Calculated properties

The (103) surface of NbAl3 in I4/mmm (outer planes as cut: Nb/Al/Al/Al at depths of 0.0/0.6/1.2/1.7 Å, axes: 3.8 × 3.8 × 8.6 Å) was studied in rev-vdW-DF2 (remark: not checked against measurements), where its work function φ equals 3.77 eV.

Within HSE06 on r2SCAN geometries, an O atom (bonded to 2 In and 2 Zn; 2.67 Å from the defect) at an O vacancy holding two H (charge 0; as two H on metals; the missing O was bonded to 2 In and 1 Zn; nearest metals In at 2.1 Å, In at 2.1 Å, Zn at 2.2 Å, In at 3.2 Å and Zn at 3.2 Å) in amorphous In-Ga-Zn-O (In:Ga:Zn = 5:1:3) (remark: such values missed their lab check; a learned potential made the glass) is found to have a ¹⁷O quadrupolar coupling constant C_Q of 3.36 MHz.

A C atom (bonded to H and 2 C, and to N of the surface) of intact adsorbed RuCp2 on clean (0001) surface of β-Si$_3$N$_4$ (at a coverage of 0.67/nm²) was studied in HSE06 ΔSCF on r2SCAN+rVV10 geometries (remark: not checked against measurements; the surface is metastable, as it has a lower form; partly dissociated, with a bond stretched by over 18%), where its core-level C 1s binding-energy shift (relative to C bonded to H, 2 C and Ru in gaseous RuCp2) equals 1.41 eV.

Within optB88-vdW//r2SCAN+rVV10, tricarbonyl(trimethylenemethane)ruthenium adsorbed on a full inhibitor layer of HCOOH (bound by HCOOH + OH* → CHO2* + H2O; 4.1 per nm²), less one molecule per cell, on amorphous SiO$_2$ film surface with an areal OH density of 4.1/nm² (1.45 nm² of surface per supercell) (remark: not checked against measurements; one patch of a glass that a learned potential made; the slab has a lower form) is found to have a molecular ΔE$_{ads}$ (negative for binding) of -0.74 eV.

The band of the rock of SnH3 bonded to Ge (2 modes per cell) at the reacting site after the step SnH4(g) → SnH3* + H* (at the two atoms of one dimer (bare Ge and bare Ge)) on otherwise H-terminated Si(001)-2×1 (computational cell 2.4 nm² in area) was studied in GGA-PBEsol (remark: not checked against measurements; the product may have lower forms), where its per-cell infrared absorption intensity for light polarized normal to the surface equals 1.8 km/mol.

Within optB88-vdW//rev-vdW-DF2, IrBr$_3$ in C2/m (remark: not checked against measurements; has imaginary modes) is found to have an E$_f$ (from solid Ir and Br₂ gas) of -0.57 eV per atom.

N on O's site in monoclinic HfO2 in P21/c (on the O site with 3 Hf neighbours at a mean 2.08 Å, net spin 0 μB at charge +5 and 1 μB at charge +4) was studied in HSE (remark: it has rearranged away from the named sites; an unsure charge correction; the host also self-traps holes; such energies were too low in their lab check), where its vertical photoionisation energy for hole release from charge state +5 equals 1.99 eV.

Within LAK on r2SCAN geometries, an O atom (bonded to 2 In and 1 Ga; 2.53 Å from the defect) at an O vacancy holding one H (charge -1; as H on metal; the missing O was bonded to 1 In and 2 Ga; nearest metals Ga at 1.8 Å, In at 2.1 Å, Ga at 2.7 Å, In at 3.2 Å and Zn at 3.3 Å) in amorphous In-Ga-Zn-O (In:Ga:Zn = 2:1:1) (remark: such values missed their lab check; a learned potential made the glass; it may ionize in a larger cell; metals trap two of the electrons, and in HSE06 such forms are almost never as stable as charge +1; includes a lasting rearrangement of the glass) is found to have a ¹⁷O quadrupolar coupling constant C_Q of 4.83 MHz.

gaseous Ge(NEtMe) (name: (ethylmethylamido)germanium) was studied in ωB97M-V//ωB97X-D3(BJ) (remark: not checked against measurements; a ground state's spin is unsure), where its adiabatic electron affinity EA_ad equals 0.27 eV.

The reaction Hf(NMe2)4 → Hf(NMe2)3* + NMe2* (Hf(NMe2)4 = tetrakis(dimethylamido)hafnium) at a full inhibitor layer of acetic acid (bound by AcOH → C2H3O2* + ½ H2; 6.7 per nm²), less one molecule per cell, on bare Cu(111) (1.48 nm² cell, gas at 10 Pa) was studied in transition-state theory on r2SCAN+rVV10 (remark: not checked against measurements; the inhibitors move aside, over an unknown barrier; the product can fall back, so it assumes a further step that takes 1 s; with estimated vibrations), where its log10(r$_{net}$ / s⁻¹) per site at 150 °C, competing reactions neglected equals -13.7, its log10(r$_{net}$ / s⁻¹) per site at 250 °C, competing reactions neglected equals -14.6 and its log10(r$_{net}$ / s⁻¹) per site at 350 °C, competing reactions neglected equals -15.2.

Within ωB97M-V//ωB97X-D3(BJ), gas-phase elimination of atomic chlorine from HfCl$_3$(OH)⁺ yielding HfCl$_2$(OH)⁺ (remark: not checked against measurements) is found to have a ΔE of dissociation at 0 K of 1.56 eV.

A Ga atom (bonded to 4 O at 1.79 to 1.89 Å) in low-density a-InGaZnO$_4$ model with ρ = 5.24 g·cm⁻³ (defect-free, melt-quenched sample 4) was studied in r2SCAN with semicore states (remark: such values missed their lab check; a learned potential made the glass), where its ⁷¹Ga quadrupolar coupling constant C_Q equals 16.9 MHz.

Within transition-state theory on r2SCAN+rVV10, the reaction C6H11O* + H2O → C6H12O + OH* at a full inhibitor layer of 3-hexyne (bound by hexyne + H* → C6H11*; 3.0 per nm²) on hydroxylated monoclinic ZrO$_2$($\bar{1}$11) facet bearing 4.5 bridging OH groups per square nanometer (cell footprint 1.33 nm², gas pressure set to 10 Pa) (remark: this method missed its lab check on layers' densities and losses; the top comes before the co-reactant splits) is found to have a log10(r$_{net}$ / s⁻¹) per site at 150 °C, competing reactions neglected of -5.3, a log10(r$_{net}$ / s⁻¹) per site at 250 °C, competing reactions neglected of -2.9, a log10(r$_{net}$ / s⁻¹) per site at 350 °C, competing reactions neglected of -2.3 and a log10(r$_{net}$ / s⁻¹) per site at 450 °C, competing reactions neglected of -1.9.

the gas-phase reaction cyclo[C(CH2CH3)CH2CH2CH2CH] → cyclo[C(CH2CH3)CHCH2CHCH] + H2 was studied in ωB97M(2)//PBE0-D3(BJ) (remark: not checked against measurements), where its molar enthalpy of reaction at 298 K equals 106.3 kJ/mol.

interstitial hydrogen in amorphous indium gallium zinc oxide (In:Ga:Zn = 2:1:2) (mean over samples, Fermi level at the conduction band minimum, against ½H$_2$) was studied in HISS (remark: a learned potential made the glass; the activation energy is too high, to judge by measurements), where its combined formation (lowest) and long-range migration energy, E$_f$ + E$_b$, in the +1 charge state equals 0.39 eV.

Within ωB97M-V/SMD//B3LYP-D4, the transformation of HF plus Ge(SiH$_3$)$_3$(SiH$_2$OH) into SiH$_2$F(OH) plus GeH(SiH$_3$)$_3$ under aqueous conditions (undissociated species, c = 1 mol/L, pure H2O as implicit solvent only) (remark: checked against only a few measurements; the continuum hydrates HF too weakly) is found to have a Gibbs free energy of reaction at 25 °C of -123.7 kJ/mol and an electronic reaction energy of -112.8 kJ/mol.

Within r2SCAN+rVV10//rev-vdW-DF2, an adlayer of NO on Al-terminated RuAl(100) (1.07 nm² cell) (remark: not checked against measurements; may be too high, as it was run without spin) is found to have an adsorption energy per adsorbate averaged over the adlayer, 0.9 per square nanometre, negative if bound of -3.19 eV and an adsorption energy per adsorbate averaged over the adlayer, 1.9 per square nanometre, negative if bound of -3.22 eV.

An O atom (bonded to 1 In, 1 Ga and 1 Zn; 3.34 Å from the defect) at an O vacancy (charge 0; the missing O was bonded to 3 In and 1 Ga; nearest metals In at 1.3 Å, Ga at 2.0 Å, In at 2.4 Å, In at 2.5 Å and Zn at 3.1 Å) in amorphous In-Ga-Zn-O (In:Ga:Zn = 1:2:1) was studied in LAK on r2SCAN geometries (remark: such values missed their lab check; a learned potential made the glass), where its ¹⁷O quadrupolar coupling constant C_Q equals 5.03 MHz.

Within RPBE//r2SCAN+rVV10, the etch step (*NH)2(*O)SiF + HF(g) + H2O(g) → (*NH)(*O)SiF2 + *NH2 + H2O(g) (HF breaking the Si-N back bond, with H2O as the proton's relay) on amorphous Si2N2O with 1.7 NH2, 3.4 OH and 3.4 NH per nm² (at the Si that starts bonded to F at 1.59, O at 1.64, N at 1.69 and N at 1.71 Å, whose 1.71 Å bond breaks, 1.18 nm² cell) (remark: not checked against measurements; its edge-sharing tetrahedra may be unusually reactive; one patch of a glass that a learned potential made; one site of one small amorphous model; the surface is metastable, as it has a lower form) is found to have a ΣE(isolated products) − ΣE(isolated reactants) of -0.72 eV, a ΔE$_{rxn}$ from isolated reactants to adsorbed products (before desorption) of -0.90 eV and a desorption energy E$_{des}$ of the volatile product of 0.17 eV.

the fourth transition state in the aqueous cleavage of the Si-Ge bond of Si(GeH3)(OH)2-GeH3 (a cluster model of SiGe) by H2F3⁻ (3 further explicit waters, etchant at 1 mol/L, associative path; at this point: 5 H transfers) was studied in ωB97M-V/SMD//B3LYP-D4, where its intrinsic atomic orbital partial charge on the central silicon atom equals 1.59 e and its leaving-germanium IAO charge equals -0.14 e.

Within PBE0-D3(BJ)/SMD//B3LYP-D4, the aqueous oxidation of the Si-H bond of Si(SiH3)2F-H (a cluster model of silicon) by H2O2 with HF (3 further explicit waters, etchant at 1 mol/L, its parts already together, an alternative to the lowest path found, multistep oxidation) (remark: this method missed its lab check) is found to have an activation free energy at 25 °C (largest rise from the reactants or any earlier minimum) of 92.6 kJ/mol.

Within B2GP-PLYP-D3(BJ)//ωB97X-D3(BJ), the gas-phase dissociative ionization e⁻ + IrCp(CO)(NCMe) → Ir(CO)(NCMe) + Cp⁺ + 2 e⁻ (NCMe: acetonitrile) (remark: not checked against measurements) is found to have a 0 K thermochemical threshold energy of 11.52 eV.

the process e⁻ + GaBr$_3$(CO) → GaBr$_3$⁻ + CO (DEA, gas phase) was studied in PBE0-D3(BJ)//ωB97X-D3(BJ) (remark: not checked against measurements), where its 0 K thermochemical threshold energy equals -1.75 eV.

Within r2SCAN+rVV10, the short-circuited NbN(111)/wz-Al$_{0.75}$Y$_{0.25}$N(0001)/NbN(111) heterostructure with each electrode terminated by its Nb plane (8 cation monolayers, zigzag-chain minority-cation order, rs-NbN epitaxially strained to the film, abrupt interfaces, single-domain state, values for the interface that P points toward) (remark: not checked against measurements; the electrode is strained by up to 7.4%; an electrode reconstructed) is found to have a 2D density of Al(film)···Nb(electrode) close contacts of 24.2 per nm², a shortest Al(film)–Nb(electrode) distance of 2.97 Å, an average contact length d$_{avg}$ from aluminum in the film to niobium in the electrode of 3.14 Å, a 2D density of Y(film)···Nb(electrode) close contacts of 8.1 per nm², a shortest Y(film)–Nb(electrode) distance of 3.26 Å and an average contact length d$_{avg}$ from yttrium in the film to niobium in the electrode of 3.28 Å.

Within r2SCAN + harmonic transition-state theory, normal In-O bond near the interface of a-Al$_2$O$_3$ on a-InGaZn$_4$O$_7$ (2.0 Å into the amorphous InGaZn4O7 from interface 2, total charge 0, reaction: In-O + H2 → In-H + H-O) (remark: one path at one site in one model; only H's modes are counted; no tunnelling; not checked against measurements) is found to have a forward kinetic isotope effect, k$_H$/k$_D$, at 125 °C of 1.9, a forward kinetic isotope effect, k$_H$/k$_D$, at 400 °C of 1.8, a deuterium kinetic isotope effect (k$_H$/k$_D$) for the backward reaction at 125 °C of 2.6 and a deuterium kinetic isotope effect (k$_H$/k$_D$) for the backward reaction at 400 °C of 1.9.

Within PBE0-D3(BJ)//ωB97X-D3(BJ), the gas-phase dissociative ionization e⁻ + Ga(NMe2) → Ga + NMe2⁺ + 2 e⁻ (remark: not checked against measurements; a ground state's spin is unsure; the ion is taken intact, though it has a lower isomer) is found to have a 0 K thermochemical threshold energy of 11.69 eV.

Within r2SCAN on HSE06 geometries, a vacancy of Hf in HfZrO4 in Pc (polar orthorhombic phase, Hf and Zr in alternate (001) planes, charge -3, spin 1/2, about C1 symmetry, nucleus: O with 2 Zr at 2.15 to 2.31 Å, 2 Hf at 2.16 to 2.26 Å and 1 O at 2.20 Å, 2.2 Å from the atom with the most spin) (remark: this charge is never the stable one) is found to have a ¹⁷O NQCC of -2.56 MHz and a ∫(ρ↑ − ρ↓) dV over the atom's Voronoi cell of 0.187 electrons.

Mo(C6H6)2 adsorbed on diamond(100)-(2×1), with one H on each dimer atom (coverage 0.99 per nm², intact) was studied in r2SCAN+rVV10 (remark: not checked against measurements), where its adsorption energy, defined as E(adsorbate/surface) − E(surface) − E(free adsorbate) equals -0.51 eV.

Within r2SCAN ΔSCF, an In atom (neighbours O at 2.12, 2.12, 2.15, 2.30, 2.33 and 2.42 Å; nearest metal In at 3.18 Å; 2.7 Å from the defect) at interstitial H (charge +1; as a hydroxyl; nearest metals In at 2.6 Å, Zn at 2.6 Å, In at 2.7 Å, In at 2.8 Å and Ga at 3.2 Å) in amorphous In-Ga-Zn-O (In:Ga:Zn = 4:1:1) (remark: not checked against measurements; a learned potential made the glass; without the cell's charged background, about 0.2 eV higher per unit of positive charge) is found to have an In 3d BE shift vs. mean In BE of the defect-free film of 0.53 eV.

Within r2SCAN+SOC + Boltzmann transport with a constant relaxation time, LuB$_4$ in P4/mbm (DFT-r2SCAN optimised crystal structure) (remark: the same calculation in r2SCAN missed its lab check on Hall coefficients for a constant mean free path; so anisotropic that a polycrystal's value can lie far from the mean) is found to have an ordinary R$_H$ (B ∥ a, B → 0, 295 K) of -3.52 ×10⁻¹⁰ m³/C, a low-field ordinary Hall coefficient R$_H$ at 295 K for B ∥ c of -14.6 ×10⁻¹⁰ m³/C and a 295 K ordinary Hall coeff. (low field, avg. over directions, − for electrons, + for holes) of -7.22 ×10⁻¹⁰ m³/C.

Within r²SCAN, a hydrogen interstitial defect neighboring a nitrogen monovacancy in wurtzite GaN (charge 0, Cs symmetry, local vibrational mode: the highest of 3, an asymmetric Ga-H-Ga stretch) is found to have a fractional contribution of the defect's hydrogen atom to the kinetic energy of the mode of 0.98 and an angle between the c axis and the displacement of the defect H atom of 89 degrees.

Within r²SCAN, an O atom (bonded to 2 In, 1 Ga and 1 Zn; 3.58 Å from the defect) at an O vacancy holding one H (charge +1; as H on metal; the missing O was bonded to 2 In, 1 Ga and 1 Zn; nearest metals In at 2.1 Å, Zn at 2.2 Å, In at 2.2 Å, Ga at 2.4 Å and In at 3.6 Å) in amorphous In-Ga-Zn oxide (In:Ga:Zn = 10:1:1) (remark: such values missed their lab check; a learned potential made the glass) is found to have a ¹⁷O quadrupolar coupling constant C_Q of 2.97 MHz and a η$_Q$ of 0.30.